DFT results

According to PET-OMat-S (machine-learned potential), paraelectric LiNbO$_3$ (+3% (0001) biaxial strain, out-of-plane dimension fixed) has an energy relative to the unstrained cell of 17.96 meV/atom and a mean in-plane stress, positive in tension of 7.989 GPa.
According to Tersoff (force field), trigonal SiGe in P3m1 (ε_[11-20] = +2.4%, uniaxial) has an energy relative to the unstrained cell of 5.460 meV/atom and a uniaxial stress, positive in tension of 3.437 GPa.
According to BLYP, L11 PtCu ((0001)-plane biaxial strain: +2%) (remark: doubtful) has an energy relative to the unstrained cell of 8.459 meV/atom.
At the PET-OMAD-S (machine-learned potential) level, a 2D sheet of PbSe (strained +4.8% along both in-plane axes) shows an energy relative to the unstrained cell of 44.98 meV/atom and a mean in-plane stress, positive in tension of 2.803 N/m.